{"formula": "ordered GeSSe0.5Te0.5", "sg": "No. 6", "xc": "r2SCAN+D3(BJ)", "density of states N(E) averaged over approximately E_F ± 0.2 eV [states/eV per atom]": 0.249}